According to DFT (r2SCAN), CsCl-type AlIr ((110)-plane biaxial strain: +1.5%) has a volume of 13.7 Å3/atom.
According to MACE-MPA-0 (machine-learned potential), NbRuIrMo (Pmmm) has a frequency of the lowest Γ-point optical mode (negative values denote imaginary frequencies) of 43.02 1/cm.
Experiment gives BN (cubic, F-43m) a refractive index of 2.12. Experiment gives BN (hexagonal, P63/mmc) an exciton binding energy of 130 meV. According to HSE06+BSE, BN (Fmm2) has a binding energy of the lowest zero-momentum exciton of 0.753 eV, a lowest dipole-allowed exciton energy of 5.050 eV and a refractive index at 589 nm including excitonic effects of 2.196.
According to DFT (PBEsol), SnNaH (P2₁/m) (remark: without LO-TO splitting) has a highest-frequency Γ mode without LO–TO splitting of 1377 1/cm.
At the DFT (r2SCAN) level, BiZn₃Ca₃P₂H₃ (R3) shows a frequency of the lowest Γ-point optical mode (negative values denote imaginary frequencies) of 73.66 1/cm, a mean high-frequency relative permittivity of 9.624, a long-wavelength refractive index n_∞ averaged over polarisation directions of 3.102 and an optical birefringence (extraordinary minus ordinary) of -0.299.
At the MACE-MPA-0 (machine-learned potential) level, In₅PSb₄ (R3m) ((0001)-plane biaxial strain: +1.5%) shows a strain energy per atom of 4.180 meV per atom and a mean biaxial stress (tension positive) of 1.289 GPa.
According to DFT (PBEsol), Ga₅AsSb₄ (I4̄m2) has a polycrystalline shear modulus in the Voigt-Reuss-Hill approximation of 32.01 GPa, a polycrystalline Young's modulus (Hill) of 80.21 GPa, an elastic stiffness constant C11 of 101.0 GPa, an elastic stiffness constant C12 of 22.56 GPa, an elastic stiffness constant C13 of 38.80 GPa and an elastic stiffness constant C33 of 84.07 GPa.
According to DFT (r2SCAN), Ag₄Rb₃KSe₄ (I4mm) has a frequency of the lowest Γ-point optical mode (negative values denote imaginary frequencies) of 29.98 1/cm.
According to hybrid DFT (HSE06), Cd₃ZnS₄ (Pm3̄m) (remark: doubtful: the cell and its end members may not have kept one structure) has an enthalpy of mixing ΔH_mix from the Fm3̄m end members CdS and ZnS of 36.48 meV per atom.
According to DFT (PBEsol), Au₄Ta (I4/mmm) (remark: doubtful: it relaxed to a cell whose proportions differ from the given one's by over 8%) has a volume of 17.0 Å3/atom.
At the DFT (r2SCAN) level, CaLaCu4 (Imm2) (on the lattice of CaLaAu4) shows a frequency of the lowest Γ-point optical mode (negative values denote imaginary frequencies) of -28.27 1/cm.
According to rMS-RPBEl, ReTi₂V₉ (Cmmm) has a DOS within ~0.4 eV of E_F of 1.451 states/eV per atom.
At the DFT (r2SCAN) level, Ga₂B₂AsP₃ (Pm) (at the lattice parameters of Al₂B₂AsP₃) shows a mean NN distance of 2.088 Å and an average distance from the Ga site to its 4 nearest neighbors of 2.331 Å.
At the r2SCAN+rVV10 level, PtRu (P4/mmm) shows a volume of 14.2 Å3/atom.
At the hybrid DFT (HSE06) level, Rb4CdP2 (R-3m) shows a calculated minimum vertical band gap of 1.404 eV, a hole effective mass m_h* harmonically averaged over directions of 2.064 m_e, a polycrystalline shear modulus in the Voigt-Reuss-Hill approximation of 7.18 GPa, a polycrystalline Young's modulus (Hill) of 18.58 GPa, an elastic stiffness constant C11 of 26.23 GPa and an elastic stiffness constant C12 of 9.68 GPa.
According to DFT (PBEsol), ZnPbCdMgSe₄ (I4̄) (under uniaxial strain of +2% in the [110] direction, other dimensions fixed) has a low-frequency dielectric constant of 11.2.